Computed values

Crystal	Space group	Case	experimental value	Functional	Remark	Energy of formation [eV per atom]
triclinic GST225	P-1, #2	P-1 order with 61% unlike pairs	Ge2Sb2Te5 (layered tetradymite-like, P-3m1): formation enthalpy = -96.16 kJ/mol (298 K, silver-saturated, extrapolated from 455-505 K, EMF of galvanic cells)	r2SCAN+rVV10	doubtful: it includes the strain energy of another functional's geometry	-0.04
hexagonal ordered Sc0.625Al0.375N	P-6m2, #187	P-6m2 order with 75% unlike pairs	-	PET-MAD-S 1.6 (machine-learned potential)	-	-1.77
YScGaN3	Imm2	-	-	GGA-PBEsol	-	-1.27
monoclinic AgGaSeTe	Cm, #8	-	-	LDA	-	-0.10
rhombohedral B4AlNP4	R3m, #160	-	-	r²SCAN	-	-0.65
monoclinic ordered GaSbP0.5As1.5	Cm, #8	-	-	PBE+D4	doubtful: it includes the strain energy of another functional's geometry	-0.05
RuNiSi2	Pmn21	-	-	GGA-PBEsol	-	-0.65
rhombohedral GeSc2SeTe3	R3m, #160	-	-	optB88-vdW	doubtful: it includes the strain energy of another functional's geometry	-1.04
Eu2Ni12Ga5	R-3m	-	-	PBE+U	-	-0.22
cubic ordered Ba0.5Sr0.5F2	Fd-3m, #227	-	-	PBEsol+D3(BJ)	doubtful: it includes the strain energy of another functional's geometry	-3.93
monoclinic Li2CeYSe4	C2/m, #12	-	-	GGA-PBEsol	-	-1.63
monoclinic ordered ZrSe1.5S0.5	Cm, #8	-	-	SevenNet-l3i5+D3(BJ) (machine-learned potential)	-	-1.39
trigonal TiSSe	P3m1, #156	-	-	PBE+D3(BJ)	-	-1.12
Tl2FeGeTe4	I-42m	-	-	GGA-PBEsol	-	-0.06
tetragonal antimony dioxide	P42/mnm, #136	-	Sb2O4 (phase not stated): formation enthalpy = -907.5 kJ/mol (298 K)	MACE-MPA-0 (machine-learned potential)	-	-1.40
trigonal GeSc4Te7	P-3m1, #164	-	-	r²SCAN	doubtful: it includes the strain energy of another functional's geometry	-1.15
trigonal B2NSb	P3m1, #156	-	-	r²SCAN	-	0.78
monoclinic ordered Ga0.75Al0.25P0.25As0.75	Cm, #8	-	-	PET-MAD-S 1.6 (machine-learned potential)	-	-0.50
tetragonal Fe2PtNi5	P4/mmm, #123	-	-	r²SCAN	doubtful: it includes the strain energy of another functional's geometry	-0.17
rhombohedral Fe2Rh8As3P2	R-3m, #166	-	-	GGA-PBE	-	-0.44
Li2FCl	P4/mmm	-	-	GGA-PBE	doubtful: it includes the strain energy of another functional's geometry	-2.22
trigonal vanadium(IV) sulfide	P-3m1, #164	-	-	LDA	doubtful: it includes the strain energy of another functional's geometry	-1.06
rhombohedral MgCd3Hg3Te7	R3m, #160	-	-	RPBE	doubtful: it includes the strain energy of another functional's geometry	-0.40
cubic PdSiC	F-43m, #216	-	-	LDA	-	1.09
tetragonal ordered W0.75Mo0.25Se3	P4, #75	-	-	r²SCAN	-	-0.18
Sb2Se3	Pnma	-	formation enthalpy = -0.2647 eV/atom (298 K)	LAK	doubtful: it includes the strain energy of another functional's geometry	-0.16
tetragonal LiY2Si2	P4/mbm, #127	-	-	r²SCAN	-	-0.72
Y3Sc2Al3N8	Cm	-	-	r²SCAN	-	-1.70
orthorhombic CdCuSSe	Pmm2, #25	-	-	MACE-MPA-0 (machine-learned potential)	-	-0.33
6H-carborundum	P63mc, #186	started as P63mc (form 2)	formation enthalpy = -65.2 kJ/mol (6H, 298 K)	GGA-PBEsol	doubtful: it includes the strain energy of another functional's geometry	-0.27
trigonal AlB3N3Sb	P3m1, #156	-	-	PET-OMat-S (machine-learned potential)	doubtful: it includes the strain energy of another functional's geometry	-0.46
Ag3In3GaSb	Pm	-	-	LAK	doubtful: it includes the strain energy of another functional's geometry	0.14